Computed values

| crystal | space group | system | functional | remark | result |
|---|---|---|---|---|---|
| one added water molecule (whole or as two hydroxyls) in amorphous InGaZnO4 (cooled at 270 K/ps) | - | at a site beside a void where it rests at charge 0 as two hydroxyls, with O bonded to Zn at 2.00 Å, Zn at 2.06 Å, Ga at 2.11 Å, and O bonded to Zn at 2.06 Å, In at 2.11 Å | DFT-r2SCAN | a learned potential made the glass; not checked against measurements, and a related check on crystals missed; one site in one model | reaction energy for dissociation of the molecule into two hydroxyls -0.12 eV |
| amorphous SiO2 surface bearing 4.1 OH per square nanometre | - | etch step (*O)2SiF2 + HF(g) → (*O)SiF3 + *OH (HF breaking the Si-O back bond, with a neighbouring group of the surface as the proton's relay; once the site has reacted with 1 HF), bonded neighbors of one Si in the initial state: F (1.57 Å), F (1.58 Å), O (1.59 Å), O (1.61 Å), lateral cell area 1.45 nm² | transition-state theory on ωB97M-V//r²SCAN+rVV10 | r2SCAN+rVV10 missed its lab check on barriers; a lower path may exist; one patch of a glass that a learned potential made; one site of one small amorphous model; the surface is metastable, as it has a lower form | log10 of the gas-surface reaction rate per open site in s⁻¹ at 1 Torr and 25 °C, gas phase as the initial state -22.6; log10 of the gas-surface reaction rate per open site in s⁻¹ at 1 Torr and 250 °C, gas phase as the initial state -11.7; log10 of the gas-surface reaction rate per open site in s⁻¹ at 1 Torr and 600 °C, gas phase as the initial state -5.9; log10 of the rate constant (s⁻¹) from the adsorbed state at 25 °C -21.8; log10 of the rate constant (s⁻¹) from the adsorbed state at 250 °C -7.0; log10 of the rate constant (s⁻¹) from the adsorbed state at 600 °C 0.9 |
| 180-degree domain wall lying in (010) in ferroelectric Pca21 HfO2 | - | tetragonal motif preserved, 0.5 u.c. polar-layer shift, strains εaa = -1.5% and εbb = 0% transverse to the polarization | r²SCAN+rVV10 | not checked against measurements | calculated band gap (of a single domain, on the supercell's k-mesh) 5.0 eV; calculated band gap (with the walls, on the supercell's k-mesh) 4.9 eV; E_VBM − E_VBM(single domain) 0.06 eV; CBM shift with respect to the single domain 0.00 eV |
| amorphous multicomponent oxide with In, Ga and Zn cations in a mole ratio of 5:1:6 | - | In atom (bonded to 5 O; 3.52 Å from the defect) at an O vacancy (charge 0; the missing O was bonded to 1 In and 3 Zn; nearest metals In at 1.5 Å, Zn at 1.5 Å, Zn at 2.4 Å, Zn at 2.9 Å and In at 3.5 Å) | LAK on r²SCAN geometries | such values missed their lab check, which had only other elements; a learned potential made the glass; it may ionize in a larger cell | ¹¹⁵In NQCC (C_Q) -143 MHz |
| (110) cobalt disilicide surface | Fm-3m | - | RPBE//rev-vdW-DF2 | not checked against measurements | surface energy γ 1.5 J/m² |
| Ru(0001) (clean surface) | - | tricarbonyl(trimethylenemethane)ruthenium adsorbed on a full inhibitor layer of butylphosphonic acid (bound by BuPO3H2 → PC4H10O3* + ½ H2; 5.7 per nm²), less one molecule per cell,, supercell area of 1.57 nm² | r²SCAN+rVV10 | the reference layer relaxed to a lower form | nearest-neighbour distance from the molecule's C to inhibitor H 2.70 angstrom; precursor Ru height above the top non-hydrogen atom of the undisturbed layer 1.3 angstrom; sum of the Bader net atomic charges over the adsorbed molecule -0.01 e |
| Si(001)-(2×1) surface terminated with hydrogen except at the reaction site | - | band of the umbrella of SiH3 bonded to Si (mixed with the umbrella of SiH3 bonded to Ge; one mode per cell) at the reacting site after the step Si2H6(g) → SiH3* + SiH3* (at neighbouring atoms of two dimers in one row (bare Si and bare Ge)), simulation cell of 2.4 nm² | DFT-PBEsol | not checked against measurements; the product may have lower forms | IR intensity per cell with the field normal to the surface 170 km/mol |
| tungsten on the gallium site near the interface of a-Al2O3 on a-InGa3Zn2O8 | - | 0.6 Å from interface 1 on the amorphous InGa3Zn2O8 side | TASK | one site in one model; one charge is only metastable; the glass itself may hold the carrier; includes a wider rearrangement of the stack; the same calculation in HSE06 missed its lab check | Fermi level above the amorphous InGa3Zn2O8 VBM at which charge states +3 and +2 have equal formation energy 2.73 eV |